r2SCAN+rVV10 predicts that an inhibitor layer of 1,2-ethanedithiol (bound by ethanedithiol → C2H5S2* + ½ H2) on bare Cu(111) surface (surface cell area 1.48 nm², 0.7 molecules nm⁻²) has an average S-Cu bond length to the surface of 2.29 angstrom, a mean Bader charge of the largest adsorbed fragment of a molecule of -0.31 e and a μ_cell(inhibited) − μ_cell(uninhibited), positive for the positive end outward of 0.61 e Å.
r2SCAN+rVV10 gives an inhibitor layer of butanethiol (bound by BuSH + OH* → C4H9S* + H2O) on Cu2O(100) with 5.6 bridging OH per nm² (a model of copper's native oxide) (1.43 nm² cell, 0.7 molecules per nm²) an average S-Cu bond length to the surface of 2.14 angstrom, a mean Bader charge of the largest adsorbed fragment of a molecule of -0.36 e and a μ_cell(inhibited) − μ_cell(uninhibited), positive for the positive end outward of 0.04 e Å.